DFT results

Compound & Case & Method & Remark & Minimum interatomic distance between Hf of the adsorbed molecule and Pt of the substrate surface [Å] & Minimum interatomic distance between N of the adsorbed molecule and Pt of the substrate surface [Å] & Maximum relative elongation of the molecule's Hf–N bonds on adsorption [%] & Bader net charge of the adsorbate [e] \\
\hline
clean Pt(111) & tetrakis(dimethylamido)hafnium adsorbed, 1.07 nm² cell & r2SCAN+rVV10 & its electronic state is in doubt & 2.80 & 2.09 & 15 & 0.65 \\